Calculated properties

Crystal, System, Theory, Remark, "Fermi-contact term A_iso for Zr-91, atom of highest spin density, q = 0 [MHz]"
H interstitial near the amorphous ZrO2/amorphous Al2O3 interface, "within amorphous ZrO2, 1.6 Å off interface 2, attached to 1 O in charge state q = +1, to 2 Zr in charge state q = -1", HSE06, "one site in one model; the H stays a proton, with its electrons on the stack's own atoms; this method missed its lab check", 36.0
"H interstitial (H_i) near the interface, o-Hf0.5Zr0.5O2(100) on a-Al2O3", "1.4 Å into the orthorhombic Hf0.5Zr0.5O2 from interface 1, bonded to 1 O + 1 Zr at charge +1, bonded to 2 Hf + 1 Zr at charge -2", HSE06, "one site in one model; the H stays a proton, with its electrons on the stack's own atoms; this method missed its lab check", 47.1